Calculated properties

| Formula | System | Functional | Remark | Result |
|---|---|---|---|---|
| hexagonal CdS(10-10)/tetragonal BaWO4(101) | - | r²SCAN+rVV10 | - | work of separation 0.55 J m-2; minimum interfacial distance 2.26 Å; interface dipole barrier 1.72 eV |
| Ge/ZnSe0.75S0.25, (110) orientation, at the in-plane lattice constant of Ge | - | HSE06 + spin-orbit coupling | this method failed a lab check: barrier for electrons | conduction-band offset (ZnSe0.75S0.25 minus Ge) 0.024 eV |
| Y in place of Ti at the interface of TiSi(001) on Si(111) | 1.95×10¹⁴ per cm² | hybrid DFT (HSE06) | an idealized interface; the same calculation in r2SCAN failed its lab check | Schottky barrier height for electrons, φBn 0.45 eV; hole barrier height 0.70 eV |
| SiGe(110) covered by NbGe2 | - | DFT (r2SCAN) | - | specific interface energy γi 1.15 J m-2 |
| bcc Mo(110)/cubic Gd2O3(110) | - | r²SCAN+rVV10 | - | minimum interfacial distance 2.01 Å; interface dipole barrier 2.81 eV |
| Ni2In on InP(001) | - | r²SCAN with HSE06 band edges | this method failed its lab check | barrier height ΦBn 0.34 eV; barrier height ΦBp 0.99 eV |
| cubic LaTe(100)/cubic ZrO2(111) stack | - | r²SCAN+rVV10 with HSE06 band edges | this method failed a lab check: a barrier's change between two metals on one substrate | barrier height ΦBn 0.32 eV; barrier height ΦBp 4.67 eV |
| cubic CaO(100)/rhombohedral GeTe(11-20) heterojunction | - | r²SCAN+rVV10 with HSE06 band edges | - | valence-band offset (CaO minus GeTe) -2.11 eV; conduction-band offset (CaO minus GeTe) 2.49 eV |
| Zr(0001)/lithium metasilicate-type Li2SiO3(100) stack | - | r²SCAN+rVV10 | this method failed its lab check | work of separation 1.09 J m-2; work of adhesion (capped at twice the metal surface energy) 1.09 J m-2; wetting angle 116 degrees |
| interface between amorphous Zn0.6Hf0.4O1.4 and GaN | - | r²SCAN with hybrid band edges | a learned potential made the glass; this method failed a lab check: barrier for electrons | conduction band discontinuity (Zn0.6Hf0.4O1.4 minus GaN) 0.772 eV |
| c-BN(001) covered by MgPd | - | DFT (r2SCAN) | - | specific interface energy γi 4.19 J m-2 |
| Se substituting for Si at the ScSi(010)/Si(001) interface | 1.69×10¹⁴ per cm² | DFT (r2SCAN) | the Fermi level reaches a band edge; a lone dopant may differ; an idealized interface; this method failed its lab check | Schottky barrier height for electrons, φBn 0.00 eV; hole barrier height 0.78 eV |